First-principles data

Calculations on a C atom (bonded to 1 C at 1.31 Å and 2 Si at 1.85 Å; bonded to the added C; 3.3 Å into the 4H-SiC from the interface at the Si face (0001) of 4H-SiC) at interstitial C (charge +1; spin moment 1 μB; 4.3 Å into the 4H-SiC from the interface at the Si face (0001) of 4H-SiC) in a stack of SiO2 on polar 4H-SiC surfaces with HSE06 (remark: one small model of the interface) yield a q_C (IAO, ground state) of -0.36 e.